First-principles data

Q: What does r²SCAN+rVV10//rev-vdW-DF2 give for the reaction Cu(cod)* → Cu(cyclo[CH2CH2CHCHCH2CHCHCH])* + H* on Al-terminated θ-CuAl2(001) (cod: 1,5-cyclooctadiene) (remark: the same calculation in rev-vdW-DF2 missed its lab check; the barrier may be too low, as DFT didn't follow the whole path)?
A: The ETS − EIS, with the adsorbed reactant as initial state is 1.54 eV.

Q: What does HSE06 ΔSCF on r²SCAN+rVV10 geometries give for a surface Zn atom (bonded to 4 O; 1.3 Å below the adsorbate-free surface's top heavy atom; one of 3 alike) beside the adsorbed product of the step O-ZnEt* + O3 → O-Zn(CH2CH2-OOOH)* (earlier: ZnEt2 binds at O-H and loses Et as C2H6) on hydroxylated w-ZnO(0001) with a bridging OH coverage of 5.6 nm⁻² (adsorbed at an areal density of 0.92/nm²) (remark: its lab check passed, but had no case like this; the slab has an unscreened polarization field; the slab's own field lowers the top's lines by roughly 0.2 eV against the substrate's; the product may have lower forms)?
A: The XPS chemical shift of Zn 2p3/2 from the substrate component is 0.38 eV.

Q: What does DD-RSH-CAM give for the point defect Sn_Se in 2H-molybdenum diselenide?
A: The ZPL energy for electron capture by the 0 charge state is 0.76 eV, the reorganisation energy λ for electron capture by a centre of charge 0 is 0.12 eV, the average phonon energy ⟨ħω⟩ for electron trapping at a defect of charge 0 is 22 meV, the HR factor S, lower limit (e⁻ capture, charge state 0) is 5.6, the classical barrier height Eb for radiationless electron capture at defect charge 0 is 0.81 eV and the vertical emission energy for radiative electron capture by the 0 state is 0.63 eV.

Task: estimate the ωB97M-V//ωB97X-D3(BJ) result for gaseous Ir(C5Me5)(C2H4) (name: (ethylene)(pentamethylcyclopentadienyl)iridium).
Answer: Ir 5d weight in the excess-electron MO of the relaxed anion 52 %, C 2p weight in the excess-electron MO of the relaxed anion 33 %, H 1s weight in the excess-electron MO of the relaxed anion 8 % and RMS radius of the excess-electron orbital in the relaxed anion 1.9 angstrom